DFT results

crystal	space group	theory	result
CrSSe	R3m	r²SCAN+rVV10	number of 3d electrons per chromium atom in filled states 4.8; DOS-weighted average of E − EF over occupied Cr 3d states -2.16 eV; number of 4p electrons per selenium atom in filled states 4.3; DOS-weighted average of E − EF over occupied Se 4p states -2.52 eV; number of 3p electrons per sulfur atom in filled states 4.5; DOS-weighted average of E − EF over occupied S 3p states -3.00 eV
C₂₆H₁₂N₄S₂	P1̄	r²SCAN+rVV10	number of 3p electrons per sulfur atom in filled states 3.8; S 3p-band center vs. VBM (occupied states) -3.69 eV
Tl3Bi2Cl9	P321	r²SCAN+rVV10	number of 6s electrons per thallium atom in filled states 2.0; Tl 6s-band center vs. VBM (occupied states) -3.60 eV; number of 6p electrons per thallium atom in filled states 0.6; number of 6s electrons per bismuth atom in filled states 2.0; Bi 6s-band center vs. VBM (occupied states) -9.07 eV; number of 6p electrons per bismuth atom in filled states 1.9
AsCdInO₅	C2/c	DFT-r2SCAN	number of 4d electrons per cadmium atom in filled states 9.9; Cd 4d-band center vs. VBM (occupied states) -6.59 eV; number of 5s electrons per indium atom in filled states 0.5; In 5s-band center vs. VBM (occupied states) -4.99 eV; number of 5p electrons per indium atom in filled states 0.7; In 5p-band center vs. VBM (occupied states) -3.62 eV
Ir5Ga6	Immm	DFT-r2SCAN	number of 5d electrons per iridium atom in filled states 8.1; DOS-weighted average of E − EF over occupied Ir 5d states -3.36 eV; number of 4s electrons per gallium atom in filled states 1.0; DOS-weighted average of E − EF over occupied Ga 4s states -8.22 eV; number of 4p electrons per gallium atom in filled states 2.1; DOS-weighted average of E − EF over occupied Ga 4p states -5.03 eV
Ba2Ni2Au	Immm	DFT-r2SCAN	number of 5p electrons per barium atom in filled states 6.0; DOS-weighted average of E − EF over occupied Ba 5p states -13.94 eV; number of 3d electrons per nickel atom in filled states 9.1; DOS-weighted average of E − EF over occupied Ni 3d states -1.23 eV; number of 5d electrons per gold atom in filled states 9.7; DOS-weighted average of E − EF over occupied Au 5d states -4.83 eV
KCuMnBr5	C2/c	r²SCAN+U+rVV10	number of 4p electrons per bromine atom in filled states 5.6; DOS-weighted average of E − EF over occupied Br 4p states -2.31 eV
BiF₅N₂	Immm	r²SCAN+rVV10	number of 6s electrons per bismuth atom in filled states 0.9; Bi 6s-band center vs. VBM (occupied states) -7.73 eV; number of 6p electrons per bismuth atom in filled states 0.8; Bi 6p-band center vs. VBM (occupied states) -3.09 eV; number of 2p electrons per nitrogen atom in filled states 3.0; N 2p-band center vs. VBM (occupied states) -1.58 eV